{"formula": "CrTi2MoN4", "sg": "P3m1", "case": "Co substituting for Cr, 1 in 4", "xc": "r²SCAN", "DOS within ~0.4 eV of EF [states/eV per atom]": 0.458, "spin polarization around the Fermi energy [%]": 5.16, "M_tot per cell [μB]": 6.543, "largest on-site spin moment [μB]": 1.742}
{"formula": "BaSn3", "sg": "I4/mmm, tetragonal", "xc": "WC", "DOS within ~0.4 eV of EF [states/eV per atom]": 0.491}
{"formula": "IrCoCu2Al6", "sg": "P3m1, trigonal", "case": "Ni substituting for Cu (next to 8 Al and 3 Co), doped with 25% nickel", "xc": "BLYP", "DOS within ~0.4 eV of EF [states/eV per atom]": 0.341}
{"formula": "CaLa2Zn", "sg": "P4/mmm, tetragonal", "case": "neutral N interstitial defect, supercell of 32 atoms", "xc": "r²SCAN", "DOS within ~0.4 eV of EF [states/eV per atom]": 1.014}
{"formula": "lanthanum titanium trioxide", "sg": "P-1, triclinic", "case": "neutral La interstitial, supercell of 30 atoms", "xc": "HSE", "DOS within ~0.4 eV of EF [states/eV per atom]": 0.162}
{"formula": "ScAl2P3", "sg": "P-6m2", "case": "neutral Al vacancy, 24-atom cell", "xc": "LAK", "DOS within ~0.4 eV of EF [states/eV per atom]": 0.443}
{"formula": "TaNbCo", "sg": "Fmmm", "case": "Zn substituting for Co, 1 in 12", "xc": "GGA-PBEsol", "DOS within ~0.4 eV of EF [states/eV per atom]": 0.983}
{"formula": "ThNiAl", "sg": "P31m, trigonal", "case": "Pb substituting for Al, site fraction 1/9", "xc": "HISS", "DOS within ~0.4 eV of EF [states/eV per atom]": 0.368}
{"formula": "LaPdMnGe2", "sg": "I-4m2, tetragonal", "case": "neutral vacancy on the Pd sublattice, supercell of 25 atoms", "xc": "r²SCAN", "DOS within ~0.4 eV of EF [states/eV per atom]": 0.379, "spin polarization around the Fermi energy [%]": 6.85, "M_tot per cell [μB]": 20.36, "largest on-site spin moment [μB]": 3.995}
{"formula": "VHf2SeS5", "sg": "Cm, monoclinic", "xc": "LDA", "DOS within ~0.4 eV of EF [states/eV per atom]": 0.410, "spin polarization around the Fermi energy [%]": 78.97, "largest on-site spin moment [μB]": 1.061}
{"formula": "B2 ruthenium monosilicide", "case": "Pb substituting for Ru, doped with 6.25% lead", "xc": "r²SCAN", "DOS within ~0.4 eV of EF [states/eV per atom]": 0.299}
{"formula": "A15 Mo3Al", "xc": "r²SCAN", "DOS within ~0.4 eV of EF [states/eV per atom]": 0.414}
{"formula": "Ir3Si", "sg": "I4/mcm, tetragonal", "case": "Bi substituting for Si, site fraction 1/8", "xc": "GGA-PBEsol", "DOS within ~0.4 eV of EF [states/eV per atom]": 0.566}
{"formula": "HfCuGaAl", "sg": "Pmmm", "case": "In substituting for Ga, 1 in 8", "xc": "GGA-PBEsol", "DOS within ~0.4 eV of EF [states/eV per atom]": 0.362}
{"formula": "NiCu6Al", "sg": "P4/mmm, tetragonal", "case": "Au substituting for Cu (next to 2 Al, 8 Cu and 2 Ni), site fraction 1/24", "xc": "r2SCAN+rVV10+SOC", "DOS within ~0.4 eV of EF [states/eV per atom]": 0.368}
{"formula": "uranium oxyselenide", "sg": "P4/nmm, tetragonal", "case": "Cl substituting for Se, doped with 25% chlorine", "xc": "MS-B86bl", "remark": "doubtful", "DOS within ~0.4 eV of EF [states/eV per atom]": 1.150, "spin polarization around the Fermi energy [%]": 97.62}